{"formula": "AlN", "sg": "R-3m", "case": "+0.8% biaxial strain in the (111) plane", "xc": "DFT (PBEsol)", "cell parameter a [Å]": 2.875, "c [Å]": 7.000}
{"formula": "B2 TlMg", "case": "Sn_Tl center, 6.25% Sn substitution", "xc": "DFT (PBEsol)", "cell parameter a [Å]": 3.613, "mean distance between the dopant and its 8 nearest neighbours [Å]": 3.127, "ΔV_atom/V_atom [%]": -0.262}
{"formula": "Mo2Zr", "sg": "I41/amd", "case": "Sc_Zr center, doped with 25% scandium and biaxially strained by -0.8% in the (001) plane", "xc": "DFT (PBEsol)", "cell parameter a [Å]": 5.282}
{"formula": "InMo3Se3", "sg": "P63/m", "case": "Bi_In center, substitution level 1/4", "xc": "DFT-LDA", "cell parameter a [Å]": 8.484, "c [Å]": 4.480, "mean distance between the dopant and its 12 nearest neighbours [Å]": 3.297, "ΔV_atom/V_atom [%]": -2.088}
{"formula": "ZrMo2O8", "sg": "P-3m1", "xc": "PBE+D3(BJ)", "cell parameter a [Å]": 5.924, "c [Å]": 5.830, "calculated density [g/cm3]": 3.853, "mean nearest-neighbour (NN) spacing [Å]": 1.792, "average spacing between neighboring layers [Å]": 5.830, "experiment": "ZrMo2O8 (monoclinic, C2/c): density = 4.771 g/cm³ (powder, X-ray density, X-ray diffraction)"}
{"formula": "Al3P2As", "sg": "Cm", "xc": "DFT (PBE)", "cell parameter a [Å]": 20.51, "b-axis length [Å]": 3.951, "c [Å]": 6.839, "conventional unit cell angle β [degrees]": 109.4}
{"formula": "TiLaGe2", "sg": "Cmcm", "xc": "DFT (PBEsol)", "cell parameter a [Å]": 4.196, "b-axis length [Å]": 19.31, "c [Å]": 4.148, "calculated density [g/cm3]": 6.562, "mean nearest-neighbour (NN) spacing [Å]": 2.710, "shortest interatomic distance [Å]": 2.485}
{"formula": "Ga2In2Se3Te", "sg": "P3m1", "xc": "PBE+D3(BJ)", "cell parameter a [Å]": 3.967, "c [Å]": 16.41}